[rVV10] monoclinic Sn₄H₈N₂S₂ (C2/c), under biaxial strain of +1% in the (001) plane: mean electron effective mass = 0.61 m_e
[DFT-PBEsol] tetragonal Al₄SnSiTe₂ (I4̄), keeping the Al₄SnSiSe₂ lattice: mean electron effective mass = 0.29 m_e
[r2SCAN+D3(BJ)] monoclinic Bi₆S₄Se₂Te₃ (Cm): mean electron effective mass = 0.16 m_e
[DFT-PBEsol] triclinic Cu₂B₂S₃Se (P1): mean electron effective mass = 0.43 m_e